Within optB88-vdW//rev-vdW-DF2, CHCHC(ads) → CHC(ads) + CH(ads) on Al/Cu-terminated θ CuAl₂(101) (remark: the same calculation in rev-vdW-DF2 missed its lab check) is found to have a barrier height from the adsorbed reactant to the transition state of 1.52 eV.